- C2H4(ads) → CH2CH(ads) + H(ads) on the Rh(211) surface: RPBE//rev-vdW-DF2 energy barrier for the surface reaction from the adsorbed initial state 0.48 eV, E_TS relative to the gas-phase reactant -0.45 eV
- reaction Al(Cp)* → Al* + (Cp)* on Al-terminated Al3Ti(110): RPBE//rev-vdW-DF2 energy barrier for the surface reaction from the adsorbed initial state 0.92 eV, E_TS relative to the gas-phase reactant -0.38 eV